First-principles data

[revPBE0] InPS3 (Immm): threshold energy for strong absorption (10 per micrometer) = 3.972 eV, 589 nm reflectivity = 17.64 %, optical constant n at 589 nm = 2.449, 589 nm extinction coefficient = 0.000, optical constant n at 193 nm = 2.811, 193 nm extinction coefficient = 1.872
[r²SCANh] zinc silicon phosphide (ZnSiP2) (Pna21), ε_[100] = -1.5%, uniaxial: threshold energy for strong absorption (10 per micrometer) = 3.480 eV, 589 nm reflectivity = 27.50 %, optical constant n at 589 nm = 3.205, 589 nm extinction coefficient = 0.000, optical constant n at 193 nm = 2.174, 193 nm extinction coefficient = 2.814 [lab value: unstrained ZnSiP2 (I-42d): refractive index = 3.31 (at 600 nm, in the basal plane, 300 K)]
[TASK] Te2O2SeS (Pm): threshold energy for strong absorption (10 per micrometer) = 3.213 eV, 589 nm reflectivity = 24.04 %, optical constant n at 589 nm = 2.924, 589 nm extinction coefficient = 0.000, optical constant n at 193 nm = 1.418, 193 nm extinction coefficient = 1.884
[DFT-HSE06] Pb3CdSe4 (Amm2), at 1 GPa: threshold energy for strong absorption (10 per micrometer) = 1.904 eV, 589 nm reflectivity = 46.69 %, optical constant n at 589 nm = 5.113, optical constant n at 193 nm = 1.142, 193 nm extinction coefficient = 1.952